{"compound": "fluorite-type PtIn₂", "system": "substitutional Mg on the In site, with 25% magnesium", "method": "DFT-PBEsol", "a-axis lattice constant [Å]": 6.328, "mean dopant–neighbour distance over the 4 closest atoms [Å]": 2.742, "change in cell volume per atom [%]": -1.498}
{"compound": "Pb₂SnGeCl₈", "space_group": "P2/m", "method": "DFT-PBEsol", "ΔHf [eV atom⁻¹]": -1.02}